{"formula": "gaseous AsH2(NHMe)", "xc": "PBE0-D3(BJ)", "minimum As-H distance from the central atom to a ligand [Å]": 1.522, "longest As-H bond length, centre to ligand [Å]": 1.539, "As-N bond distance, center to ligand [Å]": 1.844, "IAO charge on the central As [e]": 0.37, "Bader charge of the central As atom [e]": 1.05}